DFT results

When ordered Hf₀.₂Ti₀.₈C (space group I4/m) is calculated with r2SCAN+D3(BJ)+SOC, the D(E) averaged from about 0.2 eV below to about 0.2 eV above EF is 0.128 states/eV per atom.

We ran HSEsol on Zn₃Ag₉Sr (space group P1̄) and found that its D(E) averaged from about 0.4 eV below to about 0.4 eV above EF is 0.295 states/eV per atom.

We ran DFT-r2SCAN on Ti₃NbHfC₅(110) surface (space group I4mm) (6.6 Å thick) and found that its vacuum work function is 3.9 eV.

When YAgZrS4 (space group Imma) is calculated with DFT-HSE06, the calculated largest gap near EF is 1.468 eV and the calculated energy separation between the highest filled and lowest empty states is 1.468 eV.

We ran r2SCAN+SOC on substitutional gallium on the indium site (Ga_In) in ordered V₂In₀.₅Al₀.₅C (space group P6̄m2) (sublattice concentration 1/4) and found that its D(E) averaged from about 0.4 eV below to about 0.4 eV above EF is 0.591 states/eV per atom.

When TmAl3 (space group Pm-3m) is calculated with DFT-HSE06, the calculated band gap is 0.0 eV.

We ran r2SCAN+rVV10 on gamma-CuTi-type AgTi and found that its D(E) averaged from about 0.4 eV below to about 0.4 eV above EF is 0.502 states/eV per atom.

We ran optB88-vdW on InPd₂SrSi(100) surface (space group P4/nmm) (6.5 Å thick) and found that its vacuum work function is 3.8 eV.

We ran SevenNet-0 (machine-learned potential) on ordered Sr₀.₅Ca₀.₅Ni₂Sn (space group P6̄m2) and found that its GH is 29.20 GPa, its aggregate Young's modulus Y (VRH) is 75.88 GPa, its elastic stiffness constant C11 is 158.0 GPa, its elastic stiffness constant C12 is 76.83 GPa, its elastic stiffness constant C13 is 24.85 GPa and its elastic stiffness constant C33 is 69.61 GPa.

We ran r2SCAN+rVV10 on substitutional indium on the manganese site (InMn) in MnSr₂S₂F₂ (space group P4̄m2) (sublattice concentration 1/4) and found that its total magnetic moment per cell is 4.074 Bohr magnetons and its largest local spin magnetic moment μ_spin is 4.281 Bohr magnetons.

We ran DFT-r2SCAN on substitutional magnesium on the scandium site (MgSc) in ordered Sc₀.₂₅In₀.₅Al₀.₂₅N (space group Amm2) (sublattice concentration 1/4) and found that its total magnetic moment per cell is 1 Bohr magnetons and its largest local spin magnetic moment μ_spin is 0.126 Bohr magnetons.

We ran GAM on a neutral tantalum-site vacancy (VTa) in PdTa₂C (space group R3̄m) (28 atoms per supercell, pure elements as reference) (remark: doubtful: it includes the strain energy of another functional's geometry) and found that its ΔEf is 3.7 eV.

We ran DFT-r2SCAN on Zn₁₃Ni(100) surface (space group C2/m) (10.4 Å thick) and found that its mean NN distance is 2.523 Å, its height difference between the highest and lowest nuclei in the film is 9.365 Å and its shortest nearest-neighbor distance is 2.498 Å.

When substitutional lanthanum on the strontium site (LaSr) in NiIrSr₂O₆ (space group I4/m) (sublattice concentration 1/8) is calculated with r2SCAN+rVV10, the total magnetic moment per cell is 19 Bohr magnetons and the largest local spin magnetic moment μ_spin is 1.750 Bohr magnetons.

When Ga₂BaGe₂(101̄1) surface (space group P3̄m1) (10.0 Å thick) is calculated with TM (remark: doubtful), the vacuum work function is 3.3 eV.

When delta-Al3Ni2 (space group P-3m1) is calculated with DFT (LDA), the D(E) averaged from about 0.2 eV below to about 0.2 eV above EF is 0.266 states/eV per atom.